A lanthanum atom occupying a zirconium lattice site neighboring an yttrium atom occupying a zirconium lattice site in monoclinic ZrO₂ (No. 14) (charge -1, spin 1/2, about C1 symmetry, nucleus: Zr with 7 O at 2.05 to 2.25 Å, 3.07 Å from the atom with the most spin) was studied in DD-PBE0 on HSE06 geometries (remark: this charge is never the stable one; the isotropic part lacks core polarization), where its anisotropic component (A∥ − A_iso)/2 of the ⁹¹Zr hyperfine tensor equals 0.19 MHz.

Bi on Cd's site in wurtzite CdS (P63mc) was studied in r2SCAN+rVV10, where its number of unpaired electrons in the +1 charge state equals 0.0 and its number of unpaired electrons in the 0 charge state equals 1.

Within CCSD(T)//ωB97X-D3(BJ), the gas-phase dissociative ionization e⁻ + Y(iPr)Cl2 → Y(iPr)Cl⁺ + Cl + 2 e⁻ (remark: not checked against measurements) is found to have a thermochemical reaction threshold ΔE(0 K) of 11.04 eV.

Within harmonic transition-state theory on rev-vdW-DF2, the reaction Ni(acac)2* → Ni(CH3C(O)CHC(CH2)O)(acac)* + H* on Al-terminated Ni2Al3(10-11) (acac: acetylacetonate) (remark: this method missed its lab check on barriers) is found to have a log10 of the forward rate constant in s⁻¹ at 200 °C of 4.7, a log10 of the forward rate constant in s⁻¹ at 300 °C of 6.0, a log10 of the forward rate constant in s⁻¹ at 400 °C of 7.0, a log10 k_b (s⁻¹ per site, unit coverages) at 300 °C of 4.6 and a reactive sticking coefficient at 300 °C (log10) of 0.0.